cobalt metal(0001) slab (space group P6/mmm), 10.4 Å film by PBEsol => E_surf 2.65 J m⁻²; vs observed: Co (phase not stated): mean surface energy = 1.95 J/m² (at melting point)
tin monoarsenide(10-10) slab (space group P63/mmc), 6.9 Å film by HISS (remark: doubtful: it includes the strain energy of another functional's geometry) => E_surf 0.51 J m⁻²
Sr2ZnPAs(100) slab (space group P21/m), 14.1 Å film by r2SCAN+rVV10 => E_surf 0.52 J m⁻²
SrUO4 (space group R-3m), (11-20) surface, 5.8 Å film by PET-OMat-S (machine-learned potential) => E_surf 0.79 J m⁻²
Co2AgAl intermetallic (space group P3m1), (11-20) slab, 6.7 Å film by r2SCAN => E_surf 1.37 J m⁻²
anti-CdCl2-type Cs2O (space group R-3m), (11-20) surface, 6.2 Å film by PBEsol => E_surf 0.23 J m⁻²
MgNi6In5 (space group C2/m), (100) surface, 19.6 Å film by HSE06 (remark: doubtful: it includes the strain energy of another functional's geometry) => E_surf 1.15 J m⁻²
CoNiGe (space group P-62m), (10-10) surface, 22.8 Å film by PET-OMat-S (machine-learned potential) => E_surf 1.78 J m⁻²
Pt2PdGe4 (space group R-3m), (10-11) surface, 10.2 Å film by HSE06 (remark: doubtful: it includes the strain energy of another functional's geometry) => E_surf 0.80 J m⁻²
copper titanium germanide (CuTiGe) (space group Pnma), (010) slab, 3.8 Å film by r2SCAN+SOC (remark: doubtful: it includes the strain energy of another functional's geometry) => E_surf 1.68 J m⁻²
zirconium ruthenium antimonide (ZrRuSb) (space group F-43m), (110) slab, 11.1 Å film by r2SCAN => E_surf 1.45 J m⁻²
cesium barium iodide (Cs2BaI4) (space group C2/m), (010) slab, 10.2 Å film by r2SCAN => E_surf 0.20 J m⁻²